Task: estimate the DFT-r2SCAN result for Bi2Si3O9 [P6_3/m] (-1.5% isotropic strain within the (10-10) plane).
Answer: unit cell dimension c 9.373 angstrom, D_calc 5.707 g cm⁻³, ⟨dNN⟩ 1.691 angstrom, min. Bi–1NN distance 2.148 angstrom, longest Bi–neighbour distance in the first coordination sphere 2.164 angstrom and perpendicular strain ε⊥ along the (10-10) normal 0.671 %

Task: estimate the DFT-HSE06 result for Np3Te4 [I-43d].
Answer: largest single-site spin moment (m_max) 3.930 Bohr magnetons

Task: estimate the DFT-r2SCAN result for ordered Pd4Te0.5S0.5 [P-4] (shear strain of +3% between the [110] and [001] directions).
Answer: ⟨dNN⟩ 2.428 angstrom, min. Pd–1NN distance 2.380 angstrom and longest Pd–neighbour distance in the first coordination sphere 2.572 angstrom

Task: estimate the SevenNet-0 (machine-learned potential) result for CrCo8 [I4/mmm].
Answer: lowest zone-centre optic mode frequency (negative when imaginary) 96.68 cm⁻¹

Q: What does DFT-PBEsol give for Si2GeSn [P2/m] (+0.5% biaxial strain in the (010) plane)?
A: The atomic volume is 24 Å3/atom.

Task: estimate the DFT-r2SCAN result for BaPbAu2As2 [P-3m1].
Answer: unit-cell edge length a 4.489 angstrom, unit cell dimension c 8.767 angstrom, D_calc 9.640 g cm⁻³, ⟨dNN⟩ 2.842 angstrom, min. Au–1NN distance 2.602 angstrom and longest Au–neighbour distance in the first coordination sphere 2.602 angstrom

Q: What does DFT-r2SCAN give for TiRuRhIn [F-43m]?
A: The average DOS within approximately ±0.2 eV of the Fermi level is 0.138 states/eV per atom, the isotropic shear modulus μ (Hill approximation) is 98.34 GPa, the isotropic Young's modulus in the Voigt–Reuss–Hill (VRH) scheme is 254.4 GPa, the C11 is 328.2 GPa, the C12 is 143.6 GPa and the C44 is 102.6 GPa.

Task: estimate the DSH result for AlNbO4 [P21212] (+0.5% biaxial strain in the (100) plane).
Answer: calculated minimum direct band gap 4.847 eV